hydroxylated monoclinic HfO2(001), with 7.6 bridging OH per nm², C atom (in C6H17HfN2O; bonded to 3 H and N; one of 2 alike) of the adsorbed product of the step O-Hf(NEtMe)3* + H2O → O-Hf(NEtMe)2(OH)* + HNEtMe (earlier: Hf(NEtMe)4 binds at O-H and loses NEtMe as HNEtMe), coverage 0.95 per nm²; r2SCAN ΔSCF on r2SCAN+rVV10 geometries (remark: not checked against measurements; the product may have lower forms); carbon 1s core-level shift (CLS) from the C site with 3 H and one N as nearest neighbours in an isolated Hf(NEtMe)4 molecule: -0.46 eV; initial-state component of the C 1s XPS chemical shift relative to carbon bonded to 3 H and N in gaseous tetrakis(ethylmethylamido)hafnium: 0.22 eV; C 1s BE shift due to core-hole screening, relative to C coordinated by 3 H and N in gas-phase TEMAH: -0.68 eV
bare monoclinic ZrO2(-111), C atom (bonded to 3 H and N; one of 2 alike) of intact adsorbed SiMe3(NMe2), coverage 0.75 per nm²; r2SCAN ΔSCF on r2SCAN+rVV10 geometries (remark: not checked against measurements); XPS chemical shift of C 1s with respect to C bonded to 3 H and one N in gaseous (dimethylamino)trimethylsilane: -0.48 eV; initial-state term of the carbon 1s core-level shift (CLS), taking carbon bonded to 3 H and N in an isolated (CH₃)₃SiN(CH₃)₂ molecule as zero: 0.73 eV; C 1s final-state shift relative to C bonded to 3 H and N in gas-phase DMATMS: -1.21 eV
amorphous SiO₂ bearing 4.1 OH groups per square nanometer, C atom (in C2H4O; bonded to H, O and C, and to O of the surface) of reacted MeCHO (inserted into a surface Si-O bond), coverage 0.69 per nm²; r2SCAN ΔSCF on r2SCAN+rVV10 geometries (remark: not checked against measurements; one small patch, and a learned potential made the glass; the surface is metastable, as it has a lower form; other products may be lower); core-level C 1s binding-energy shift (relative to C bonded to H, O and C in gaseous MeCHO): 0.05 eV; initial-state part of the C 1s shift (relative to C bonded to H, O and C in gaseous MeCHO): 1.53 eV; final-state (screening) part of the C 1s shift (relative to C bonded to H, O and C in gaseous MeCHO): -1.48 eV
Si(100)-(2×1):H with H–Si–Si–H dimers, C atom (in C2H6Ga; bonded to 3 H and Ga; one of 2 alike) of reacted GaMe3 (split into C2H6Ga (on Si) and CH3 (on Si)), coverage 0.85 per nm²; r2SCAN ΔSCF on r2SCAN+rVV10 geometries (remark: not checked against measurements; other products may be lower); C 1s core-level shift relative to C bonded to 3 H and Ga in gas-phase GaMe3: -1.00 eV; initial-state part of the C 1s shift (relative to C bonded to 3 H and Ga in gaseous GaMe3): 0.58 eV; final-state (screening) part of the C 1s shift (relative to C bonded to 3 H and Ga in gaseous GaMe3): -1.58 eV
clean (010) face of orthorhombic NiSi (Pnma, shortest axis b), C atom (in C2H3O; bonded to 3 H and C) of reacted acetic acid (split into C2H3O (on Ni and Si) and OH (on Si)), coverage 0.89 per nm²; PBEsol ΔSCF on r2SCAN+rVV10 geometries (remark: not checked against measurements; the thin slab distorts; the surface is metastable, as it has a lower form; other products may be lower); chemical shift of the carbon 1s binding energy relative to C with 3 H and one C as neighbours in AcOH vapour after adding the work function of the surface without adsorbate: -2.55 eV
clean a-InGaZnO₄ slab, C atom (in CH3Zn; bonded to 3 H and Zn) of reacted ZnMe2 (split into CH3Zn (on O) and CH3 (on In)), coverage 0.86 per nm²; PBEsol ΔSCF on r2SCAN+rVV10 geometries (remark: not checked against measurements; one small patch, and a learned potential made the glass; other products may be lower); core-level C 1s binding-energy shift (relative to C bonded to 3 H and Zn in gaseous ZnMe2): -0.80 eV
pristine Ru(0001), C atom (in C12H10Mo; bonded to H and 2 C, and to Ru of the surface) of reacted Mo(C6H6)2 (split into C12H10Mo (on Ru) and 2 × H (on Ru)), coverage 0.99 per nm²; PBEsol ΔSCF on r2SCAN+rVV10 geometries (remark: not checked against measurements; other products may be lower); core-level C 1s binding-energy shift (relative to C bonded to H, 2 C and Mo in gaseous Mo(C6H6)2, after adding the adsorbate-free surface's work function): -0.46 eV
nitrided SiO₂ on the (0001) and (000-1) faces of 4H-SiC, C atom (bonded to 1 H at 1.10 Å and 3 Si at 1.92 to 2.15 Å; 2.2 Å from the defect's centre; 0.9 Å into the amorphous SiO2 from the interface at the Si face (0001) of 4H-SiC) at an O vacancy (charge +2; 2.0 Å into the amorphous SiO2 from the interface at the Si face (0001) of 4H-SiC) in a stack; PBEsol ΔSCF on HSE06 geometries (remark: atoms' shifts narrowly missed their lab check; one small model of the interface; atoms move off their sites); C 1s BE shift vs. the same atom without the defect: 0.85 eV; initial-state C 1s binding energy shift relative to the same atom in the defect-free structure: 0.78 eV; C 1s chemical shift due to final-state effects, relative to the same atom in the defect-free system: 0.07 eV